Calculated properties

crystal, space group, case, theory, remark, result, experimental value
Mg4ZnO5 (magnesium zinc oxide), "C2/m, No. 12", (3 1 -2) facet, r2SCAN+rVV10, -, ionization energy 5.22 eV, -
intermetallic TiTa2Nb2, "I4/mmm, No. 139", (1 1 0) facet, r2SCAN, "on (110), N next to Nb and Ti, H to Nb, Ta and Ti", energy of NH3's fragments side by side in r2SCAN -2.76 eV, -
Bi2OF4, "C2/c, No. 15", -, r2SCAN, -, volume 14.1 Å³ per atom, -
A15 trichromium silicide, -, -, PBEsol, -, formation energy -0.40 eV per atom, formation enthalpy -33 kcal/mol (298 K)
Mg14GaAl, P-6m2, -, r2SCAN, -, density 2.11 g/cm³; energy above competing phases 29 meV/atom; cohesive energy 1.90 eV/atom; states at Fermi level 0.37 per eV per atom, -
SmCuAl, P-62m, -, r2SCAN, 4f moments left out, magnetic moment 0.00 μB per atom, -
Nb4CoSi (niobium cobalt silicide), "P4/mcc, No. 124", "(1 0 0) facet, slab: large", RPBE, -, adsorption energy of N by RPBE -2.65 eV, -
Ti2WO6, P-31m, -, r2SCAN+U+rVV10, -, largest atomic moment 0.93 μB; magnetisation 0.24 T; lead of parallel spins over the best other order 2 meV per magnetic atom, -
TiNbB3, Cmcm, -, r2SCAN, -, density 5.93 g/cm³; energy above competing phases 19 meV/atom; cohesive energy 6.93 eV/atom; states at Fermi level 0.15 per eV per atom, -
Tl8Sn8SbP7S32, P1, -, an optimally tuned hybrid with spin-orbit coupling, -, calculated band gap 2.29 eV, -
Ag2CdSiSeS3, Cm, (010) surface, r2SCAN, -, surface energy 0.46 J/m², -
TiNa2TeO6, "R3, No. 146", -, r2SCAN, -, calculated band gap 3.22 eV, -
CrB-type GaSc, -, -, r2SCAN, -, density 4.78 g/cm³; energy above competing phases -35 meV/atom; cohesive energy 4.12 eV/atom; states at Fermi level 0.65 per eV per atom, -
Y4PtS2 (yttrium platinum sulfide), "R-3m, No. 166", -, r2SCAN+rVV10, -, density 6.06 g/cm³; energy above competing phases 141 meV/atom; cohesive energy 5.84 eV/atom; states at Fermi level 0.61 per eV per atom, -
NiPt3Si4, P21/m, interstitial Zn, r2SCAN, "with one Ni atom pushed out of its site, with the framework broken", binding energy of one added Zn atom -1.79 eV, -
BaP8 (barium phosphide), "P-1, No. 2", -, r2SCAN+rVV10, -, bulk modulus 44 GPa, -
SrPbO2 (strontium lead oxide), "C2/c, No. 15", -, HSE06, -, calculated least direct gap 2.24 eV; calculated band gap with spin-orbit coupling 2.17 eV, -
InAl7N8 (indium aluminum nitride), "Cm, No. 8", -, r2SCAN+rVV10, -, volume 10.9 Å³ per atom, -
LiTaO2 (lithium tantalum oxide), "P63/mmc, No. 194", -, r2SCAN+rVV10, -, magnetic moment 0.00 μB per atom, -
Ag7CuAu8F32 (silver copper gold fluoride), "I422, No. 97", -, PBE0, -, calculated band gap 2.71 eV, -
Cu2SrGeS4, "P3221, No. 154", -, an optimally tuned hybrid (PBE-based), -, tuned share of exact exchange at short range 26.6 %; spread of the Wannier function that it's tuned on 0.72 Å², -
Ti6CSe2, "C2/m, No. 12", -, r2SCAN, -, magnetic moment 0.00 μB per atom, -
ZnBeSi2As4, "I-4, No. 82", -, r2SCAN, -, shear modulus 56 GPa; Young's modulus 135 GPa, -
Ti5Mo, P-1, (001) surface, r2SCAN, "on (001), next to Ti", barrier to splitting gaseous CH4 in r2SCAN 0.144 eV; energy of CH4's fragments side by side in r2SCAN -1.45 eV; transition-state energy for splitting CH4 in r2SCAN 0.14 eV, -